DFT results

InGaZnO₄ quenched into the amorphous state at 270 K ps⁻¹, O atom (bonded to 1 In, 1 Ga and 1 Zn; 2.33 Å from the defect) at interstitial H (charge +1; as a hydroxyl; nearest metals Ga at 2.3 Å, Ga at 2.5 Å, In at 3.2 Å, Ga at 3.4 Å and In at 3.5 Å) by r2SCAN (remark: such values missed their lab check; a learned potential made the glass; includes a lasting rearrangement of the glass) → quadrupole coupling C_Q of ¹⁷O -3.81 MHz, field-gradient asymmetry η 0.85